Calculated properties

* ScOsGe (space group #189), r2SCAN structure: r2SCAN + spin-orbit coupling + Boltzmann transport with a constant mean free path (remark: the same calculation in r2SCAN missed its lab check; a component's sign depends on the scattering that is assumed; may not be converged; so anisotropic that a polycrystal's value can lie far from the mean; numerically unsure, as it hardly conducts in one direction) ordinary Hall coefficient for B ∥ a and ω_cτ ≪ 1 at 295 K (R_H < 0 for electrons) -9.18 ×10⁻¹⁰ m³/C, low-field ordinary Hall coefficient R_H at 295 K for B ∥ c 23.9 ×10⁻¹⁰ m³/C, orientation-averaged normal Hall coefficient at 295 K (low field, negative for n-type conduction) 1.83 ×10⁻¹⁰ m³/C